DFT (r2SCAN) run on ordered YFe2Si1.5Ge0.5 in Amm2 finished: near-Fermi-level density of states (DOS, window half-width ≈ 0.4 eV) = 0.834 states/eV per atom, Hill shear modulus = 88.25 GPa, VRH-averaged elastic modulus E = 220.4 GPa, highest phonon frequency at q = 0 for the cell used in the calculation = 433.5 cm⁻¹, E_mix (ref. YFe2Ge2 and YFe2Si2, both I4/mmm) = 49.30 meV per atom, Poisson's ratio (Hill) = 0.248
DFT-PBEsol run on AuCu2Sn in I-4m2 finished: room-temperature resistivity = 11.7 μΩ-cm
DFT-PBEsol run on ordered LaHf0.5Zr0.5NO2 in C2 finished: ε(0) = 46.6
DFT-PBEsol run on La2Sn2Te in R-3m finished: crystal density = 6.915 g/cm³, average nearest-neighbour interatomic distance = 3.099 Å, a = 4.762 Å, lattice constant c = 23.59 Å, average distance from the Sn site to its 3 nearest neighbors = 2.804 Å
HSE12s run on FeCo4Al3 in P4/mmm finished: near-Fermi-level density of states (DOS, window half-width ≈ 0.2 eV) = 0.298 states/eV per atom, spin polarization near the Fermi level = -37.01 %, maximum site-projected spin moment = 3.555 μ_B
HISS run on ZrAgGa2 in P4/mmm, external pressure of 1.5 GPa finished: near-Fermi-level density of states (DOS, window half-width ≈ 0.2 eV) = 0.254 states/eV per atom, mean carrier speed at the Fermi energy = 8.540 10⁵ m/s
MACE-MPA-0 (machine-learned potential) run on Au2Cu2SnBi in I4mm finished: cell volume per atom = 19.9 Å3/atom
LDA (VWN) run on ZrS in P4/nmm, +2% biaxial strain in the (001) plane finished: near-Fermi-level density of states (DOS, window half-width ≈ 0.2 eV) = 0.704 states/eV per atom